Calculations on LiAgTe (lithium silver telluride) (Cmme, no. 67) with MGGAC yield an electron band mass of 0.63 m₀.
Calculations on Ba₆TiO₈ (barium titanium oxide) (Fm-3m, no. 225) with PBEsol (remark: without LO-TO splitting) yield an ω_max(Γ) of 514 cm-1.